PBE predicts that Ga8LaMn4 (I4/mmm) has a net magnetization of 0.70 Bohr magnetons per atom.
PBEsol gives CsRbPtI6 (F-43m) a formation energy of -1.02 eV/atom.